Simulation summary

Task: estimate the r2SCAN+rVV10 result for Zr$_2$In$_2$Si$_3$Te (space group Pmmm).
Answer: ρ 6.18 g/cm³, signed distance to the hull of all other phases (positive above) 37 meV/atom, cohesive energy of the solid 4.86 eV atom⁻¹ and density of states at the Fermi energy 0.32 per eV per atom

Q: What does r2SCAN give for Ti3BeGe4Sb2 (space group P4/nmm)?
A: The cell volume per atom is 16.9 Å3/atom.

Q: What does r2SCAN give for LiHoTe$_2$ (space group I4$_1$/amd)?
A: The formation energy per atom is -1.50 eV atom⁻¹.

Task: estimate the r2SCAN+rVV10 result for LiGdSe$_2$ (space group R$\bar{3}$m).
Answer: total magnetic moment per atom 0.00 Bohr magnetons per atom

Task: estimate the r2SCAN+rVV10 result for BaZn2As2 (space group P-3m1).
Answer: total magnetic moment per atom 0.00 Bohr magnetons per atom

Q: What does r2SCAN give for the point defect H$_{i}$ in WReSi$_4$ (space group Cmmm)?
A: The binding energy of an extra hydrogen atom to the host lattice is -2.26 eV, the ΔV on adding one H atom is 3.7 Å^3 and the M$_{tot}$(host cell + one H atom) − M$_{tot}$(host cell) is 0.00 μB.

Q: What does r2SCAN+rVV10 give for GeSi$_{11}$C$_{12}$ (space group Pm)?
A: The modulus of rigidity is 197 GPa and the Young's modulus of elasticity is 459 GPa.

Task: estimate the r2SCAN+rVV10 result for (COS)(CO$_2$)$_7$ (space group P2$_1$).
Answer: modulus of rigidity 5 GPa and Young's modulus of elasticity 12 GPa

Q: What does r2SCAN give for the (1 0 0) face of TlBa$_4$InTa$_2$O$_{12}$ (space group P4/m)?
A: The specific surface energy is 1.22 J/m2.

Q: What does r2SCAN+rVV10 give for the (10-10) surface of Li2H3IO6 (space group P63)?
A: The E$_{vac}$ − E$_{VBM}$ is 7.35 eV.

Task: estimate the r2SCAN result for Ni$_{11}$Ge$_3$Si$_3$ (space group P$\bar{6}$2m).
Answer: ρ 8.17 g/cm³, signed distance to the hull of all other phases (positive above) 45 meV/atom, cohesive energy of the solid 4.88 eV atom⁻¹ and density of states at the Fermi energy 0.60 per eV per atom

Q: What does r2SCAN give for Zr$_9$C$_2$N$_4$ (space group P$\bar{3}$c1)?
A: The formation energy per atom is -1.29 eV atom⁻¹.

Q: What does HSE06 give for Cu$_2$SiO$_3$ (space group Pnma)?
A: The calculated direct band gap is 2.94 eV.

Task: estimate the the study of a defect (r2SCAN, against HSE06's band edges, with one trapped carrier's self-interaction removed) result for Ag on Cd's site in Li2CdSnS4 (space group Pmn21).
Answer: formation energy of the defect with the Fermi level at mid-gap, under growth conditions that favour it 0.42 eV

Task: estimate the r2SCAN, without spin-orbit coupling, over all directions result for ilmenite-type MgGeO$_3$ (space group R$\bar{3}$).
Answer: average electron effective mass 0.37 m_0

Q: What does r2SCAN+rVV10 give for ordered AcTe$_{0.5}$Se$_{0.5}$ (space group Fd$\bar{3}$m)?
A: The bulk modulus is 63 GPa.